Simulation summary

Compound & Space group & Case & Method & Remark & Isotropic ¹⁷O HFCC [MHz] & b(¹⁷O) in A∥ = a + 2b [MHz] \\
\hline
α-quartz SiO2 & P3221 & interstitial O, charge +1, spin 1/2, about C1 symmetry, nucleus: O with 1 O at 1.31 Å and 1 Si at 1.77 Å, part of the defect, 1.31 Å from the atom with the most spin & r2SCAN on HSE06 geometries & in a test radical the isotropic part was over 25% off the all-electron value & -63.3 & -82.4 \\